C3 Ge1 Si4 (space group P-43m) | r2SCAN meta-GGA (remark: doubtful: it includes the strain energy of another functional's geometry) | excess enthalpy over a mechanical mixture of F-43m SiC and F-43m SiGe: 427.1 meV per atom